| Formula | Case | Theory | Remark | Result |
|---|---|---|---|---|
| bare Cu(110) surface | ordered monolayer of the thiol C8H18S (R-SH → RS* + ½ H2, R = octyl), 5.58 molecules per nm², 1 per cell | rev-vdW-DF2 | this kind of calculation missed its lab check; without the metal adatoms that real thiolates bind; such changes were mostly too negative; a thicker slab binds a little more weakly | overlayer-induced change in work function ΔW -0.71 eV |
| bare wurtzite ZnO(10-10) | ordered monolayer of the carboxylic acid C12H24O3 (R-COOH → RCOO* + H*, R = 11-hydroxyundecyl, H* on a surface anion), 2.98 molecules per nm², 1 per cell | BEEF-vdW on rev-vdW-DF2 geometries | this kind of calculation missed its lab check; such changes were mostly too negative | vacuum level shift ΔE_vac on coating, excluding band bending -0.61 eV |
| clean rutile TiO2 (110) surface | ordered monolayer of the amine C10H6F17N (R-NH2 → RNH2*, R = 1H,1H,2H,2H-perfluorodecyl), 2.61 molecules per nm², 1 per cell | r²SCAN+rVV10 on rev-vdW-DF2 geometries | this kind of calculation missed its lab check; sensitive to the slab's thickness; such changes were mostly too negative | vacuum level shift ΔE_vac on coating, excluding band bending -0.66 eV |
| pristine AlN(10-10) | ordered monolayer of the thiol C6HF5S (R-SH → RS* + H*, R = pentafluorophenyl, H* on a surface anion), 3.24 molecules per nm², 2 per cell | BEEF-vdW on rev-vdW-DF2 geometries | this kind of calculation missed its lab check; such changes were mostly too negative | vacuum level shift ΔE_vac on coating, excluding band bending 0.71 eV |
| bare Al(111) surface | ordered monolayer of the carboxylic acid C12H24O2 (R-COOH → RCOO* + ½ H2, R = undecyl), 4.84 molecules per nm², 1 per cell | rev-vdW-DF2 | this kind of calculation missed its lab check; such changes were mostly too negative; a thicker slab binds a little more weakly | overlayer-induced change in work function ΔW -1.69 eV |
| bare Au(111) surface | ordered monolayer of the carboxylic acid C12H22O2 (R-COOH → RCOO* + ½ H2, R = undec-10-enyl), 4.58 molecules per nm², 1 per cell | r²SCAN+rVV10 on rev-vdW-DF2 geometries | this kind of calculation missed its lab check; such changes were mostly too negative; without the herringbone reconstruction | overlayer-induced change in work function ΔW -0.46 eV |
| bare Pt(111) | ordered monolayer of the phosphonic acid C11H26NO3P (R-PO(OH)2 → RPO3H* + ½ H2, R = 11-aminoundecyl), 5 molecules per nm², 1 per cell | r²SCAN+rVV10 on rev-vdW-DF2 geometries | this kind of calculation missed its lab check; such changes were mostly too negative; includes a rearrangement of the surface | overlayer-induced change in work function ΔW -3.20 eV |
| pristine GaN(10-10) | ordered monolayer of the alcohol C8H18O (R-OH → RO* + H*, R = octyl, H* on a surface anion), 4.06 molecules per nm², 2 per cell | r²SCAN+rVV10 on rev-vdW-DF2 geometries | this kind of calculation missed its lab check; such changes were mostly too negative | vacuum level shift ΔE_vac on coating, excluding band bending -0.25 eV |
| bare Ta(110) surface | ordered monolayer of the alcohol C8H18O (R-OH → RO* + ½ H2, R = octyl), 5.21 molecules per nm², 2 per cell | rev-vdW-DF2 | this kind of calculation missed its lab check; such changes were mostly too negative | overlayer-induced change in work function ΔW -2.62 eV |